r²SCAN predicts that tetragonal Sr₂Zn₄GaAl₃ (P4̄m2) has a wavelength (dip in reflectance) of 430 nm and a reflectance (dip in reflectance) of 52 %.
r²SCAN gives tetragonal Sc₅Co₂Ga (I4/mcm) a quadrupole coupling size (Ga) of 1.61 MHz and a highest NQR line (Ga) of 0.862 MHz.
r2SCAN+U+rVV10 shifted to the HSE06 gap gives orthorhombic C₂H₆MnO₆S (Fddd) a refractive index at long wavelengths of 1.61, an electronic permittivity of 2.59, a refractive index at 589 nm of 1.62, a birefringence at long wavelengths of 0.054, a birefringence at 589 nm of 0.056 and a Abbe number of 74.
r²SCAN gives monoclinic Sc₄In₅Ga₂ (P2/m) a states at the Fermi level per eV per atom of its element (Sc 3d) of 0.87, a states at the Fermi level per eV per atom of its element (In 5s) of 0.030, a states at the Fermi level per eV per atom of its element (In 5p) of 0.27, a states at the Fermi level per eV per atom of its element (Ga 4s) of 0.022 and a states at the Fermi level per eV per atom of its element (Ga 4p) of 0.19.
r²SCAN gives orthorhombic InIrS (Pmn2₁) a bulk modulus of 116 GPa.
r²SCAN gives the 193Ir Mössbauer spectrum of Ir4ZnB3 (Pmmm) a mean isomer shift against Ir metal of -0.48 mm/s.
HSE06 predicts that PmAsO4 (I41/amd) (remark: 4f levels left out) has a calculated band gap of 6.08 eV.
r²SCAN gives CaBiOsO6 (P-31c) a quadrupole coupling size (Bi) of 182 MHz, a highest NQR line (Bi) of 30.4 MHz, a field gradient Vzz (O) of -5.75 ×10²¹ V/m², a field gradient's asymmetry (O) of 0.80, a quadrupole coupling size (O) of 3.56 MHz and a highest NQR line (O) of 0.972 MHz.
r2SCAN + SOC predicts that monoclinic Tl₅I₃Br₂ (C2/m) has a valence spin splitting of 0.00 meV, a valence spin splitting coefficient α of 0.00 eV Å, a conduction spin splitting of 0.00 meV and a conduction spin splitting coefficient α of 0.00 eV Å.
r2SCAN+U predicts that monoclinic LiAg₃Mn₂O₆ (C2/m) has a distance to the next valence band of its spin of 0.00 eV.
r2SCAN+U shifted to the HSE06 gap predicts that rhombohedral NiIn₂SnO₆ (R3) has a refractive index at long wavelengths of 2.02, an electronic permittivity of 4.06, a refractive index at 589 nm of 2.07, a birefringence at long wavelengths of 0.039, a birefringence at 589 nm of 0.040 and a Abbe number of 25.
r²SCAN gives orthorhombic Ca₃Ni₂As₃ (Cmcm) a permittivity at 633 nm (ε1) of 1.7 and a permittivity at 633 nm (ε2) of 6.7.
r²SCAN predicts that Sr2AlGe3 (Fmmm) has an interband ε2 (3 eV) of 10 and an interband ε2 (5 eV) of 7.2.
r²SCAN predicts that rhombohedral Ga₇S₁₀ (R32) has a shear modulus of 22.4 GPa, a Young's modulus of 52.7 GPa, a Poisson ratio of 0.18, a density of 3.49 g/cm³, a hydrostatic bulk modulus of 26.5 GPa and a universal anisotropy index of 0.25.
r²SCAN predicts that ScPt2Ge (P63/mmc) has a mean interband ε2 from 800 to 2500 nm of 22.
r²SCAN predicts that tetragonal FePdPt₆ (P4/mmm) has a states at Fermi level with spin-orbit coupling of 0.94 per eV per atom.
r²SCAN gives rhombohedral Mg₆Ga₅N (R3̄c) a permittivity at 633 nm (ε1) of 6.9 and a permittivity at 633 nm (ε2) of 29.
r²SCAN gives cubic BaPdSn (P2₁3) a volume of 30.6 Å³ per atom.
r2SCAN+rVV10 predicts that Sn-119 Moessbauer spectrometry of rhombohedral Cs₃Ce₃SnSe₈ (R3̄m) has an isomer shift against CaSnO3 or SnO2 (Sn) of 2.26 mm/s, a quadrupole splitting (Sn) of 0.09 mm/s, a field gradient Vzz (Sn) of -1.12 ×10²¹ V/m² and a field gradient's asymmetry (Sn) of 0.00.
r2SCAN+rVV10 shifted to the HSE06 gap predicts that monoclinic LaGaI₄ (C2/m) has a refractive index at long wavelengths of 2.23, an electronic permittivity of 4.98, a refractive index at 589 nm of 2.39, a birefringence at long wavelengths of 0.158, a birefringence at 589 nm of 0.231 and an onset of direct absorption at 1 per μm of 2.85 eV.
r2SCAN+U shifted to the HSE06 gap gives Sr3Ti2MoO9 (C2/m) a refractive index at 589 nm (at 34° from a) of 3.31, a refractive index at 589 nm (along b) of 3.35 and a refractive index at 589 nm (at 33° from c) of 3.76.
r2SCAN+U predicts that rhombohedral Li₂NiSn₃O₈ (R3̄m) has a nearest neighbours (Li–O) of 2.03 Å, a nearest neighbours (Sn–O) of 2.07 Å and a nearest neighbours (Ni–O) of 2.10 Å.
r²SCAN predicts that hexagonal V₂SiC (P6₃/mmc) has a resistivity times mean free path along worst axis of 16.9 ×10⁻¹⁶ Ω m².
r²SCAN gives Y3IrZn3 (C2/m) a permittivity at 633 nm (ε1) of -4.4 and a permittivity at 633 nm (ε2) of 15.
r²SCAN gives monoclinic Ba₃Al₁₀TiO₂₀ (C2/m) a formation energy of -3.33 eV per atom.
r2SCAN+rVV10 predicts that Bi2SbAs (R3m) has a unscreened plasma energy of free electrons of 2.16 eV, a least unscreened plasma energy over polarisations of 2.00 eV, a lowest plasmon of 15.11 eV, an interband onset of 0.46 eV, a sunlight absorbed by an opaque piece of 46 % and a daylight through a 10 nm film of 11 %.
r²SCAN predicts that Ge2ON2 (Cmc21) has a nearest neighbours (Ge–O) of 1.76 Å and a nearest neighbours (Ge–N) of 1.83 Å.
r²SCAN gives hexagonal Y₃Zr (P6̄m2) a log moment slope with log volume of 0.31 and a hydrostatic bulk modulus of 49.8 GPa.
r²SCAN gives tetragonal LiCmMo₂O₈ (I4̄) an energy above hull of 8 meV/atom, a cohesive energy of 5.83 eV/atom, a density of 6.21 g/cm³, a net moment of 0.00 μB per formula unit and a formation energy with spin-orbit coupling of -2.540 eV/atom.
r²SCAN predicts that monoclinic BaSr₅Au₃ (P2/m) has a mean Bader basin volume (Ba) of 39.4 Å³, a mean Bader basin volume (Sr) of 31.8 Å³ and a mean Bader basin volume (Au) of 62.5 Å³.
HSE06 predicts that monoclinic Sr₂InSbP (P2₁/m) has a calculated band gap with spin-orbit coupling of 0.00 eV.
r²SCAN predicts that cubic TiNiRuGa (F4̄3m) has a net magnetic moment of 0.20 μB per atom.